* HfAu4Hg in C2/m, monoclinic: GAM formation energy -0.04 eV atom⁻¹
* Sc4PtInAlGa in R3m: LDA (remark: doubtful: it includes the strain energy of another functional's geometry) formation energy -0.70 eV atom⁻¹
* MnCrB4 in P6/mmm, hexagonal: optB86b-vdW (remark: doubtful: it includes the strain energy of another functional's geometry) formation energy -0.31 eV atom⁻¹
* Cu2HgSnS3Se in Cm, monoclinic: HSE06 (remark: doubtful: it includes the strain energy of another functional's geometry) formation energy -0.39 eV atom⁻¹